r2SCAN+rVV10 on rescaled r2SCAN geometries predicts that one F atom captured by the Co monovacancy in cobalt monosilicide [P2$_{1}$3] (F next to 1 Si) (remark: not checked against measurements) has a ZPE-uncorrected E$_{bind}$(F_i–vacancy) with attraction taken as positive of 2.97 eV and a F–vacancy binding energy (relative to interstitial F, positive for attraction, with r2SCAN ZPE correction) of 2.99 eV. PBEsol on rescaled r2SCAN geometries gives F trapped at a vacancy of Al in Mo3Al [Pm-3n] (F next to 5 Mo) (remark: not checked against measurements) a ZPE-uncorrected E$_{bind}$(F_i–vacancy) with attraction taken as positive of 2.65 eV and a F–vacancy binding energy (relative to interstitial F, positive for attraction, with r2SCAN ZPE correction) of 2.68 eV. PBEsol on rescaled r2SCAN geometries gives one F atom captured by the Pd monovacancy in dipalladium silicide [P-62m] (the lowest of the inequivalent Pd sites, F next to 1 Si) (remark: not checked against measurements) a ZPE-uncorrected E$_{bind}$(F_i–vacancy) with attraction taken as positive of 1.02 eV and a F–vacancy binding energy (relative to interstitial F, positive for attraction, with r2SCAN ZPE correction) of 1.02 eV. r2SCAN+rVV10 on rescaled r2SCAN geometries gives one F atom captured by the Si monovacancy in titanium disilicide [Cmcm] (the lowest of the inequivalent Si sites, F next to 3 Ti and 3 Si) (remark: not checked against measurements) a ZPE-uncorrected E$_{bind}$(F_i–vacancy) with attraction taken as positive of 2.44 eV and a F–vacancy binding energy (relative to interstitial F, positive for attraction, with r2SCAN ZPE correction) of 2.45 eV. r2SCAN predicts that one F atom captured by the Os monovacancy in OsAl [Pm-3m] (F next to 2 Al) (remark: not checked against measurements) has a ZPE-uncorrected E$_{bind}$(F_i–vacancy) with attraction taken as positive of 3.21 eV and an E$_{b}$ of interstitial F to the vacancy (with ZPE, E$_{b}$ > 0 for attraction) of 3.24 eV. RPBE on rescaled r2SCAN geometries gives F trapped at a vacancy of Al in RuAl [Pm-3m] (F next to 2 Al and 2 Ru, one Ru atom moved from its own site to a site of Al) (remark: not checked against measurements; the lone vacancy reconstructs, with one Ru atom moved from its own site to a site of Al) a ZPE-uncorrected E$_{bind}$(F_i–vacancy) with attraction taken as positive of 3.00 eV and a F–vacancy binding energy (relative to interstitial F, positive for attraction, with r2SCAN ZPE correction) of 3.03 eV. PBEsol on rescaled r2SCAN geometries predicts that one F atom captured by the Al monovacancy in copper dialuminide [I4/mcm] (F next to 2 Al) (remark: not checked against measurements) has a ZPE-uncorrected E$_{bind}$(F_i–vacancy) with attraction taken as positive of 0.62 eV and a F–vacancy binding energy (relative to interstitial F, positive for attraction, with r2SCAN ZPE correction) of 0.63 eV. r2SCAN+rVV10 on rescaled r2SCAN geometries predicts that one F atom captured by the Ni monovacancy in dinickel silicide [Pnma] (the lowest of the inequivalent Ni sites, F next to 1 Si) (remark: not checked against measurements) has a ZPE-uncorrected E$_{bind}$(F_i–vacancy) with attraction taken as positive of 2.01 eV and a F–vacancy binding energy (relative to interstitial F, positive for attraction, with r2SCAN ZPE correction) of 2.01 eV. r2SCAN+rVV10 on rescaled r2SCAN geometries gives one F atom captured by the N monovacancy in tantalum heminitride [P-31m] (the lowest of the inequivalent N sites, F next to 4 Ta and 2 N) (remark: not checked against measurements; includes the vacancy's move to another kind of site) a ZPE-uncorrected E$_{bind}$(F_i–vacancy) with attraction taken as positive of 0.89 eV and a F–vacancy binding energy (relative to interstitial F, positive for attraction, with r2SCAN ZPE correction) of 0.89 eV. RPBE on rescaled r2SCAN geometries predicts that the F–vacancy complex in iridium [Fm-3m] (F next to 9 Ir) (remark: not checked against measurements) has a ZPE-uncorrected E$_{bind}$(F_i–vacancy) with attraction taken as positive of 3.95 eV and a F–vacancy binding energy (relative to interstitial F, positive for attraction, with r2SCAN ZPE correction) of 4.00 eV. r2SCAN gives F trapped at a vacancy of N in HfN [Fm-3m] (F next to 6 Hf) (remark: not checked against measurements) a ZPE-uncorrected E$_{bind}$(F_i–vacancy) with attraction taken as positive of 2.09 eV and an E$_{b}$ of interstitial F to the vacancy (with ZPE, E$_{b}$ > 0 for attraction) of 2.17 eV. r2SCAN on rescaled RPBE geometries predicts that the F–vacancy complex in cobalt metal [Fm-3m] (ferromagnetic, F next to 9 Co) (remark: not checked against measurements; this functional tends to overestimate metals' moments) has a ZPE-uncorrected E$_{bind}$(F_i–vacancy) with attraction taken as positive of 2.16 eV and an energy released on trapping interstitial fluorine at the vacancy (positive if exothermic, with RPBE zero-point correction) of 2.19 eV. PBEsol on rescaled r2SCAN geometries predicts that the F–vacancy complex in wolfram [Pm-3n] (the lowest of the inequivalent W sites, F next to 3 W) (remark: not checked against measurements) has a ZPE-uncorrected E$_{bind}$(F_i–vacancy) with attraction taken as positive of 3.35 eV and a F–vacancy binding energy (relative to interstitial F, positive for attraction, with r2SCAN ZPE correction) of 3.36 eV. RPBE on rescaled r2SCAN geometries gives F trapped at a vacancy of Sc in Al3Sc [Pm-3m] (F next to 3 Al) (remark: not checked against measurements) a ZPE-uncorrected E$_{bind}$(F_i–vacancy) with attraction taken as positive of 0.90 eV and a F–vacancy binding energy (relative to interstitial F, positive for attraction, with r2SCAN ZPE correction) of 0.90 eV. RPBE on rescaled r2SCAN geometries predicts that one F atom captured by the Ti monovacancy in titanium trialuminide [I4/mmm] (F next to 3 Al) (remark: not checked against measurements) has a ZPE-uncorrected E$_{bind}$(F_i–vacancy) with attraction taken as positive of 1.60 eV and a F–vacancy binding energy (relative to interstitial F, positive for attraction, with r2SCAN ZPE correction) of 1.62 eV. r2SCAN+rVV10 on rescaled r2SCAN geometries predicts that F trapped at a vacancy of N in WN [Pm-3m] (F next to 4 W and 8 N) (remark: not checked against measurements; the lowest interstitial has a host atom off its site, which may take a high barrier to reach; in the undisturbed crystal it would dissolve less, bind to vacancies much more strongly and perhaps move faster) has a ZPE-uncorrected E$_{bind}$(F_i–vacancy) with attraction taken as positive of 3.32 eV and a F–vacancy binding energy (relative to interstitial F, positive for attraction, with r2SCAN ZPE correction) of 3.32 eV. PBEsol on rescaled r2SCAN geometries predicts that one F atom captured by the Al monovacancy in purple gold [Fm-3m] (F next to 1 Al) (remark: not checked against measurements) has a ZPE-uncorrected E$_{bind}$(F_i–vacancy) with attraction taken as positive of 0.89 eV. r2SCAN gives the F–vacancy complex in metallic rhodium [Fm-3m] (F next to 9 Rh) (remark: not checked against measurements) a ZPE-uncorrected E$_{bind}$(F_i–vacancy) with attraction taken as positive of 3.26 eV and an E$_{b}$ of interstitial F to the vacancy (with ZPE, E$_{b}$ > 0 for attraction) of 3.32 eV. r2SCAN gives one F atom captured by the C monovacancy in tantalum monocarbide [Fm-3m] (F next to 6 Ta and 12 C) (remark: not checked against measurements) a ZPE-uncorrected E$_{bind}$(F_i–vacancy) with attraction taken as positive of 4.80 eV and an E$_{b}$ of interstitial F to the vacancy (with ZPE, E$_{b}$ > 0 for attraction) of 4.83 eV. PBEsol on rescaled r2SCAN geometries gives F trapped at a vacancy of Ti in TiAl [P4/mmm] (F next to 4 Ti, one Al atom moved from its own site to a site of Ti) (remark: not checked against measurements; run without spin, though r2SCAN would give the crystal moments) a ZPE-uncorrected E$_{bind}$(F_i–vacancy) with attraction taken as positive of 1.14 eV and a F–vacancy binding energy (relative to interstitial F, positive for attraction, with r2SCAN ZPE correction) of 1.15 eV. r2SCAN+rVV10 on rescaled r2SCAN geometries predicts that F trapped at a vacancy of N in ZrN [Fm-3m] (F next to 6 Zr) (remark: not checked against measurements) has a ZPE-uncorrected E$_{bind}$(F_i–vacancy) with attraction taken as positive of 2.92 eV and a F–vacancy binding energy (relative to interstitial F, positive for attraction, with r2SCAN ZPE correction) of 2.97 eV. PBEsol on rescaled r2SCAN geometries predicts that F trapped at a vacancy of Ta in TaN [P-6m2] (F next to 2 Ta and 4 N) (remark: not checked against measurements) has a ZPE-uncorrected E$_{bind}$(F_i–vacancy) with attraction taken as positive of 3.53 eV and a F–vacancy binding energy (relative to interstitial F, positive for attraction, with r2SCAN ZPE correction) of 3.56 eV. RPBE gives the F–vacancy complex in nickel [Fm-3m] (ferromagnetic, F next to 9 Ni) (remark: not checked against measurements) a ZPE-uncorrected E$_{bind}$(F_i–vacancy) with attraction taken as positive of 2.42 eV and an E$_{b}$ of interstitial F to the vacancy (with ZPE, E$_{b}$ > 0 for attraction) of 2.47 eV. PBEsol on rescaled r2SCAN geometries gives one F atom captured by the Si monovacancy in nickel monosilicide [Pnma] (F next to 3 Ni) (remark: not checked against measurements) a ZPE-uncorrected E$_{bind}$(F_i–vacancy) with attraction taken as positive of 2.44 eV and a F–vacancy binding energy (relative to interstitial F, positive for attraction, with r2SCAN ZPE correction) of 2.47 eV. r2SCAN+rVV10 on rescaled r2SCAN geometries gives one F atom captured by the Mo monovacancy in trimolybdenum silicide [Pm-3n] (F next to 3 Mo and 3 Si) (remark: not checked against measurements) a ZPE-uncorrected E$_{bind}$(F_i–vacancy) with attraction taken as positive of 3.39 eV and a F–vacancy binding energy (relative to interstitial F, positive for attraction, with r2SCAN ZPE correction) of 3.42 eV. r2SCAN+rVV10 on rescaled r2SCAN geometries predicts that F trapped at a vacancy of Ir in IrAl [Pm-3m] (F next to 6 Al) (remark: not checked against measurements; the real crystal is probably full of vacancies, unlike this ideal one) has a ZPE-uncorrected E$_{bind}$(F_i–vacancy) with attraction taken as positive of 3.55 eV and a F–vacancy binding energy (relative to interstitial F, positive for attraction, with r2SCAN ZPE correction) of 3.59 eV. r2SCAN gives the F–vacancy complex in aluminium [Fm-3m] (F next to 3 Al) (remark: not checked against measurements) a ZPE-uncorrected E$_{bind}$(F_i–vacancy) with attraction taken as positive of 1.09 eV and an E$_{b}$ of interstitial F to the vacancy (with ZPE, E$_{b}$ > 0 for attraction) of 1.08 eV.